First-principles data

Formula; Symmetry; Case; Theory; Remark; Result
rhombohedral BaPd₂Au(10-10) slab; #166; d_slab = 8.0 Å; MS-B86bl; -; density of states within about 0.2 eV of the Fermi level 0.478 states/eV per atom
Pt₂Ag₃; -; slab cut parallel to the (110) plane, t_film ≈ 9 Å, surface ∥ parent {210}_cubic, outermost Ag → Au; DFT-PBEsol; -; density of states within about 0.2 eV of the Fermi level 0.594 states/eV per atom
CsCl-type OsAl; -; -; DFT (LDA); -; "density of states within about 0.2 eV of the Fermi level 0.614 states/eV per atom; mean Fermi velocity 7.308 10⁵ m/s"
Ge3Si2C; P3m1; (11-20) surface, 7.4 Å film; DFT-PBEsol; -; density of states within about 0.2 eV of the Fermi level 0.244 states/eV per atom
cubic TiTaMoRh(110) slab; #216; d_slab = 4.4 Å; r²SCAN+SOC; -; density of states within about 0.2 eV of the Fermi level 0.717 states/eV per atom
cubic CoAl₁₂(001) slab; #204; d_slab = 3.7 Å; DFT (r2SCAN); doubtful: the k-mesh, or the interpolation on it, may be too coarse; density of states within about 0.2 eV of the Fermi level 0.517 states/eV per atom
Ni2SnTe2; P63/mmc; sheet, 3 layers; TM; -; density of states within about 0.2 eV of the Fermi level 0.610 states/eV per atom
tetragonal Ta₅Ru; #123; -; DFT-PBEsol; -; density of states within about 0.2 eV of the Fermi level 0.711 states/eV per atom